Computed values

clean NiSi(010) slab (Miller indices referred to the Pnma cell with b shortest), Cl atom (bonded to Si, and to Ni of the surface) of intact adsorbed SiCl2, coverage = 0.89/nm2; r2SCAN+rVV10 (remark: the thin slab distorts; the surface is metastable, as it has a lower form; at best metastable, as a reacted form is lower); d(Cl–Si): 2.15 angstrom; Cl–Ni bond length to the surface: 2.47 angstrom; height above the topmost non-hydrogen atom of the adsorbate-free surface: 2.3 angstrom
Ge(100)-(2×1), with one OH and one H on each dimer, and every OH on the same side of the row, Cl atom (in Cl2HSi; bonded to Si; one of 2 alike) of reacted SiH2Cl2 (split into Cl2H2OSi (with OH from the slab, with no bond to the surface) and H (on Ge)), coverage 0.78 per nm²; r2SCAN+rVV10 (remark: other products may be lower); d(Cl–Si): 2.05 angstrom; height above the topmost non-hydrogen atom of the adsorbate-free surface: 2.1 angstrom